DFT results

At the PET-OMAD-S (machine-learned potential) level, ordered Ga$_{0.5}$Al$_{0.5}$P [P3m1, no. 156] shows an atomic volume of 20 Å^3/atom.

According to DFT (PBEsol), ordered Ge$_{0.75}$Si$_{0.25}$ [C2/m, no. 12] ((100) biaxial strain, ε = +1.6%) has an atomic volume of 23 Å^3/atom.